DFT results

compound  symmetry  case  theory  remark  result
bare Cu(111)  -  Si atom (in C3H9Si; bonded to 3 C, and to 3 Cu of the surface) of the adsorbed product of the step SiHMe3 → SiMe3* + H*, coverage 1.14 per nm²  RPBE ΔSCF on r2SCAN+rVV10 geometries  its lab check passed, but had no case like this; the product may have lower forms  Si 2p3/2 core-level binding energy (CLBE, Fermi-level reference, aligned to one measured peak) 99.58 eV
initially bare CoSi2(111), ending in a Si-Co-Si trilayer, after adsorbing 8.2 Br per nm²  -  1.10 nm² cell  rev-vdW-DF2//r2SCAN+rVV10  -  work function (WF) 5.51 eV; work function change relative to the unmodified surface 0.21 eV
α-Al2O3  R-3c  Co on Al's site, charge -1, 3 unpaired electrons  r2SCAN + T-matrix  not checked against measurements; the defect's scattering is probably a little low; a charged defect's resonance can depend on the cell's size; leaves out scattering by the defect's spin or reorientation  lowest phonon resonance frequency (sharp or broad resonance) in the scattering phase shifts 5.5 THz
P42/mnm SnO2 with [Se_O] = 1.7×10²¹ cm⁻³ (3.12% of O sites)  -  neutral dopant superlattice, lattice fixed at the undoped r2SCAN value, Cs site, without SOC  HSE06 on r2SCAN geometries  not checked against measurements; another form is close in energy, and other methods may prefer it; other states lie between the host-like edges  calculated lowest unoccupied minus highest occupied band energy in the doped supercell over the k-point set 2.032 eV
monoclinic ZrO2  P21/c  point defect O_i, total spin moment of 1 μB in the -1 charge state and 0 μB in the -2 charge state  DD-r2SCAN  one charge is never the lowest (negative U); the host also self-traps holes; such values missed their lab check  photon energy of vertical emission on hole capture at charge -2, if radiative 0.86 eV; E_abs for hole photoemission to the valence band from q = -1 (vertical) 4.36 eV
BN  F-43m  Ni migration by the interstitial mechanism, path: the lowest for long-range travel, charge 0  r2SCAN  not checked against measurements  migration barrier 1.31 eV; pressure derivative of the migration barrier, dE_m/dP -0.1 Å³; lowest slope of migration energy vs. tensile biaxial strain in the (001) plane among hop orientations -2 meV/%; dE_m/dε for in-plane biaxial strain, (001) plane (ε > 0 in tension, max. over orientations) 9 meV/%; minimum strain derivative of the migration barrier over orientations, uniaxial stress along [110] (tensile strain positive) -153 meV/%; max. dE_m/dε over orientations (uniaxial stress ∥ [110], tensile ε > 0) 151 meV/%
interstitial O near the interface of amorphous HfO2 on monolayer MoS2  -  0.1 Å into the monolayer MoS2 from interface 2, bonded to 3 Hf at charge +2, bonded to 3 Hf at charge -2  r2SCAN+rVV10  one site in one model; includes a wider rearrangement of the stack; the defect moves or rebonds away from this site; its depth differs with its charge; the same calculation in HSE06 missed its lab check  trap level Et(0/-2) measured from EV of the MoS2 monolayer 1.45 eV
clean Ru(0001)  -  gain peak (mostly the symmetric C-H stretch of CH2 bonded to C and Zn) in the infrared difference spectrum (after less before, reacting groups only, field normal to the surface, 20 cm-1 line width) of the step ZnEt2 → ZnEt* + Et*, supercell cross-section 1.0 nm²  r2SCAN+rVV10  such values missed their lab check in r2SCAN+rVV10; the product may have lower forms  harmonic vibrational frequency 3009 cm-1
first intermediate in the aqueous cleavage of the Si-Si bond of SiH2(SiH3)-SiH3 (a cluster model of silicon) by OH⁻  -  6 further explicit waters, etchant at 1 mol/L, associative path; at this point: adduct  ωB97M-V/SMD//B3LYP-D4  -  WBI of the Si–Si bond to the leaving group 0.75; IAO-derived charge of the silicon center 0.53 e; IAO partial charge of the leaving silicon atom 0.14 e; Si-O Wiberg bond order (new bond) 0.39
amorphous multicomponent oxide with In, Ga and Zn cations in a mole ratio of 4:1:1  -  O atom (neighbours Ga at 1.80 Å (which has 4 O), Ga at 1.91 Å (5 O), In at 2.08 Å (5 O)), defect-free quenched configuration #6  r2SCAN  not checked against measurements; a learned potential made the glass  initial-state oxygen 1s core-electron binding energy minus its mean value in the film without defects 0.11 eV
cleavage of the Si-O bond of Si(CH3)2-O by HF in aqueous solution, ring Si(CH3)2O(SiH2O)3 (cluster model of a low-k organosilicate)  -  explicit solvation by 3 further H2O, 1 mol dm⁻³ etchant, by an associative mechanism  ωB97M-V/C-PCM//B3LYP-D4  this method missed its lab check; the change with temperature is unreliable  log10 of the reaction rate per bond in 1/s from the Eyring equation at 80 °C with 1 M etchant -4.8
rutile GeO2  P42/mnm  Al on Ge's site next to a vacancy of O, charge 0, spin 1/2, about C2v symmetry, nucleus: O with 3 Ge at 1.88 to 1.90 Å, 1.9 Å from the atom with the most spin, mean of 4 alike  HSE06  this charge is never the stable one  atomic p spin population ρp (PAW sphere) 0.023 electrons
zinc-blende CdTe  F-43m  Ag on Cd's site next to P on Te's site, charge +2, Cs symmetry, local vibrational mode: the 2nd highest of 4  HSE06 at r2SCAN's lattice  the structure may be metastable in r2SCAN  vibrational wavenumber in the harmonic approximation using a cell with 64 sites and a single k point 287 cm-1
dissociation of adsorbed SiH3CH3 into adsorbed CH3 and SiH3 on the Si-terminated (112) surface of tetragonal MoSi2 carrying 4.0 N(CH3)2 per nm²  -  cell cross-section 1.24 nm^2  RPBE//rev-vdW-DF2  the barrier may be too low, as DFT didn't follow the whole path; the reactant is unbound in this method, so this means little  Ea from the adsorbed reactant 2.24 eV
monoclinic HfO2  -  Lu_Hf–Ti_Hf pair, lowest-energy structure taken separately for each charge  HSEsol  not checked against measurements  donor level (0/+) above Ev 0.28 eV; ∂(ε(+1/0) − E_VBM)/∂P 5 meV/GPa; shift per unit pressure of the (+1/0) trap depth measured from the conduction band edge, EC − ET 6 meV/GPa
Au on Si's site with added H near the interface of HfO2/SiO2 on Si0.75Ge0.25(001) strained to Si  -  3.0 Å into the Si0.75Ge0.25 from interface 1, the upper (001) face of Si0.75Ge0.25 against SiO2  TASK  one site in one model; not checked against measurements  0/-1 CTL relative to the Si0.75Ge0.25 VBM 0.42 eV
the aqueous cleavage of the Si-O bond of Si(CH2CH2CF3)(OH)2-OSiH3 (a cluster model of a low-k film or a silane's monolayer) by H3PO4  -  3 further explicit waters, etchant at 1 mol/L, associative path  ωB97M-V/SMD//B3LYP-D4  this method missed its lab check; the change with temperature is unreliable; a lower path may exist  effective activation Gibbs energy at 80 °C (maximum rise above the lowest preceding minimum, reactants included) 90.4 kJ mol⁻¹; log10 of the reaction rate per bond in 1/s from the Eyring equation at 80 °C with 1 M etchant -0.5; effective activation Gibbs energy at 160 °C (maximum rise above the lowest preceding minimum, reactants included) 108.4 kJ mol⁻¹; log10 of the reaction rate per bond in 1/s from the Eyring equation at 160 °C with 1 M etchant -0.1
zincblende GaAs  F-43m  Zn_Ga–Li_i pair, lowest-energy structure taken separately for each charge  HSE06  -  hydrostatic strain-induced shift in formation energy for charge state q = 0 at ΔV/V = -1.5% 48 meV; hydrostatic strain-induced shift in formation energy for charge state q = 0 at ΔV/V = +1.5% -48 meV; formation energy relative to the unstrained crystal at -2% biaxial strain in the (001) plane, most stable orientation, defect charge 0 74 meV; formation energy relative to the unstrained crystal at +2% biaxial strain in the (001) plane, most stable orientation, defect charge 0 -74 meV; ΔE_form (-1% strain, uniaxial stress ∥ [110], q = 0, most stable orientation) 18 meV; ΔE_form (+1% strain, uniaxial stress ∥ [110], q = 0, most stable orientation) -20 meV
ordered Hf0.5Zr0.5O2  Pc  Sc_Hf–V_O pair, polar orthorhombic phase, Hf and Zr in alternate (001) planes, charge 0, spin 1/2, on the O site with 2 Hf and 1 Zr at a mean 2.11 Å, about C1 symmetry, nucleus: O with 2 Zr at 2.05 to 2.16 Å and 1 Hf at 2.10 Å, 4.84 Å from the atom with the most spin  HSE06  -  atomic p spin population ρp (PAW sphere) 0.013 electrons
Nb  Im-3m  free-standing 1.82 nm thick (111) film, 19 atomic layers  r2SCAN  magnetic here, unlike the bulk, perhaps spuriously; functionals differ widely on its moments  electronic density of states at the Fermi energy, N(EF) 1.22 states/(eV atom)
cubic Y2O3  Ia-3  V_O–H_i pair, charge -1, C1 symmetry, local vibrational mode: the 3rd highest of 3  HSE06 at r2SCAN's lattice  -  harmonic frequency 1018 cm-1
Si(110), with one H on each top Si atom  -  etch step (*Si)(*SiH)2SiH + H2O(g) + NH3(g) → (*Si)(*SiH)2Si(OH) + H2(g) + NH3(g) (H2O replacing H, with NH3 as the proton's relay), 1.25 nm² cell  r2SCAN+rVV10  -  outward dipole moment of the cell at the TS relative to the unreacted surface 0.98 e Å; q_Hirshfeld(reacting Si, TS) 0.12 e; q_Hirshfeld(reacting O, TS) -0.28 e; q_Hirshfeld(reacting N, TS) -0.07 e; outward surface dipole change per cell from before to after the step, with any gas-phase product removed -0.05 e Å
hydroxylated (101) face of α-cristobalite (SiO2) bearing 4.9 Q³ silanols per nm²  -  etch step (*CH2)SiF(CH3)2 + H2O(g) → *CH3 + SiF(CH3)2(OH)(g) (H2O breaking the last Si-C back bond), supercell cross-section 1.63 nm²  RPBE//r2SCAN+rVV10  r2SCAN+rVV10 missed its lab check on barriers  activation energy from the adsorbed state 2.28 eV; transition-state energy relative to the separated reactants 1.97 eV; reverse barrier from the adsorbed products 2.96 eV
Si3H8 on the Si-terminated (112) surface of tetragonal WSi2 bearing 4.8 CH3 species per nm²  -  cell cross-section 1.24 nm^2  rev-vdW-DF2  -  maximum Si–H bond distance in the adsorbate 1.50 angstrom; Si–Si bond distance in the adsorbate 2.35 angstrom
AlRu  Pm-3m  atomic site-swapping disorder, LRO parameter S = 0.91 (S = 1 ordered, S = 0 random), ferromagnetic starting moments, static lattice, direction-averaged  LDA + Kubo-Greenwood on PBEsol geometries  not checked against measurements  spin-up residual resistivity (spin parallel to the initial moments) 91 μΩ·cm; ρ0↓ (↓ = spin antiparallel to the starting moments) 90 μΩ·cm
ZnGaInO4  P2/m  Zn_Ga–V_Ga pair, cation-ordered structure, total magnetic moment 3 μB for q = +1 and 2 μB for q = 0, metastable configuration at q = +1  DD-r2SCAN  the same atoms are lower as another defect; such values missed their lab check  effective mode energy in charge state +1, one-dimensional +1/0 configuration coordinate 21 meV; Franck–Condon energy EFC in final charge state 0, from the ground-state geometry of initial charge state +1 1.38 eV; Huang–Rhys factor for lattice relaxation after the charge-state change +1 → 0, evaluated in charge state 0 44; effective mode energy in charge state 0, one-dimensional +1/0 configuration coordinate 28 meV; emission FWHM at 0 K for electron capture in charge state +1 0.50 eV
amorphous Ga-Zn oxide (Ga:Zn = 1:2)  -  Zn atom (bonded to 4 O; 3.82 Å from the defect) at interstitial H (charge +1; as a hydroxyl; nearest metals Zn at 2.3 Å, Zn at 2.4 Å, Ga at 2.5 Å, Zn at 2.5 Å and Zn at 2.5 Å)  r2SCAN  such values missed their lab check; a learned potential made the glass  ⁶⁷Zn NMR quadrupolar coupling parameter C_Q 28.9 MHz; EFG asymmetry parameter η 0.65
manganese at a Σ3 (110) twist grain boundary in body-centered cubic molybdenum  -  dopant on Mo site, 2.37 dopant atoms/nm²  r2SCAN + Landauer transport  this method missed its lab check on pure metals' clean boundaries; the functionals differ widely on the added resistance; what a magnetic solute adds depends strongly on the functional; the functionals differ on the solute's moment; may not be converged  spin-up channel area-specific resistance 1.82 fΩ m²; AR_↓ 1.76 fΩ m²
gaseous Ti(vinyl)(NMe2)3⁻  -  doublet, anion of: tris(dimethylamido)(vinyl)titanium  ωB97X-D3(BJ)  -  zero-point energy 7.683 eV
unfunctionalized AlN(10-10)  -  ordered monolayer of the phosphonic acid C6H2F5O3P (R-PO(OH)2 → RPO3H* + H*, R = pentafluorophenyl, H* on a surface anion), grafting density 4.32 molecules/nm², 2 per simulation cell  optB88-vdW on rev-vdW-DF2 geometries  not checked against measurements; protons moved, so the layer isn't quite the equation's product; the molecules pull a cation off the surface, and may etch it  reaction energy per molecule relative to the uncoated surface and gas-phase molecules (negative = favorable) -6.24 eV
cation-deficient wurtzite AlN with 2.08% of cation sites vacant to compensate O on 6.25% of anion sites  -  (0001) film at -2% biaxial strain, Al47N45O3 cell, lowest unconstrained path found for polarization reversal in 48 formula units  HSE06 on r2SCAN+rVV10 geometries  not checked against measurements  barrier height for polarization switching 88.1 meV per formula unit
zincblende InP  F-43m  point defect P_i, charge -1, C2 symmetry, atom: the defect's P, with 1 P and 2 In as neighbours  r2SCAN  may depend on the cell's size and k-points  Einstein frequency along the stiffest axis (all other atoms fixed) 381 cm-1; second-highest vibrational wavenumber from the single-atom partial Hessian (all other atoms frozen) 303 cm-1; single-atom vibrational frequency in the softest direction with all other atoms frozen 217 cm-1